Computed values

At the PBEsol with the dimer method level, ballistically displaced Zn in GaP subjected to −2.5% strain shows an activation energy Ea for return to the lattice site of 0.346 eV.
According to PBEsol with the dimer method, ballistically displaced Sn in GaAs subjected to +1.4% strain has an activation energy Ea for return to the lattice site of 0.512 eV.
According to VASP (LDA), ballistically displaced Mg in GaSb subjected to +2% strain has an activation energy Ea for return to the lattice site of 0.262 eV and a relaxation volume of the defect pair of -13.7 Å^3.
According to PBEsol with the dimer method, ballistically displaced Cd in GaAs subjected to −2.5% strain has an activation energy Ea for return to the lattice site of 0.392 eV.
According to PBEsol with the dimer method, ballistically displaced Sn in GaSb subjected to −1.15% strain has an activation energy Ea for return to the lattice site of 0.948 eV.
At the PBEsol with the dimer method level, Cd knocked out of AlP at +1.5% strain shows an activation energy Ea for return to the lattice site of 0.231 eV.
According to PBEsol with the dimer method, ballistically displaced In in AlAs subjected to +2.3% strain has an activation energy Ea for return to the lattice site of 0.219 eV.
According to PBEsol with the dimer method, ballistically displaced Tl in InP subjected to −1% strain has an activation energy Ea for return to the lattice site of 0.311 eV.
At the PBEsol with the dimer method level, Cd knocked out of GaP at +1.5% strain shows an activation energy Ea for return to the lattice site of 0.179 eV.
According to PBEsol with the dimer method, Tl knocked out of GaSb at −1.2% strain has an activation energy Ea for return to the lattice site of 0.748 eV.